First-principles data

LiMnH3 (Pmmn, no. 59) was studied in DFT (r2SCAN), where its enthalpy of formation equals -0.22 eV atom⁻¹.

Sr4CoNbO8 (Cmmm, no. 65) was studied in DFT (r2SCAN), where its enthalpy of formation equals -2.86 eV atom⁻¹.

RbGeBr3 (Pna2_1, no. 33) was studied in r2SCAN+rVV10, where its enthalpy of formation equals -1.19 eV atom⁻¹.

Within DFT (r2SCAN), Rb2Al2O(OH)6 (Aea2, no. 41) is found to have an enthalpy of formation of -1.90 eV atom⁻¹.